Calculated properties

r²SCAN on r²SCAN+rVV10 geometries predicts that an O atom (bonded to Ru, and to Hf of the surface) of intact adsorbed RuO4 on hydroxylated (-111) surface of monoclinic HfO2 (2.3 terminal OH/nm², 2.3 bridging OH/nm², 2.3 H2O/nm²) (coverage 0.76 per nm²) (remark: a bond of the surface opens) has an initial-state Bader charge of O (no core hole) of -0.83 e.